Computed values

[r²SCAN] SrHfGeO5 (C2/c): magnetic moment per atom = 0.0 μB per atom
[r²SCAN] SrAl3 (Cmcm): magnetic moment per atom = 0.0 μB per atom
[GGA-PBEsol] Ti2Nb5B (Cmcm): magnetic moment per atom = 0.0 μB per atom
[r²SCAN] AlB2-type UB2 (remark: the magnetic order is undecided): magnetic moment per atom = 0.4 μB per atom